We ran r²SCAN molecular dynamics on a recoiling Te atom in Sb2Te3 (tetradymite structure, bonded to 3 Sb, 140-atom cell at 0 K, at r2SCAN+rVV10's lattice, kicked along [0.09 0.91 -1 0.08], 16° from pointing at a bonded neighbour, on a line that passes 0.8 Å from the Sb atom 2.9 Å ahead, one trajectory after a recoil of 17.2 eV) and found that its E_kin of the PKA at 7.4 fs is 16.79 eV, its E_kin of the PKA at 11.89 fs is 15.86 eV, its E_kin of the PKA at 16.55 fs is 13.87 eV, its E_kin of the PKA at 24.46 fs is 8.03 eV, its E_kin of the PKA at 35.33 fs is 2.90 eV and its E_kin of the PKA at 53.07 fs is 2.40 eV.